Simulation summary

formula; symmetry; method; remark; absorption coefficient at 589 nm from direct transitions [per μm]; ideal PCE at 0.5 μm absorber thickness (direct transitions only) [%]
K4ScNp3O12; Im-3m, no. 229; r2SCAN shifted to the HSE06 gap; -; 0.00; 7.2
Tl2PdCl6; Fm-3m, no. 225; r2SCAN+rVV10 shifted to the HSE06 gap; -; 0.54; 14.9
Tl5FeCl8; F-43m, no. 216; r2SCAN+U+rVV10 shifted to the HSE06 gap; -; 0.00; 13.8
LiMgHgBi; F-43m, no. 216; r2SCAN shifted to the HSE06 gap; The value of refractive_index_at_long_wavelengths lies beyond what a crystal can have, so it's doubtful; 93; 0.4
Cs2KIrO6; Fm-3m, no. 225; r2SCAN shifted to the HSE06 gap; -; 13; 24.0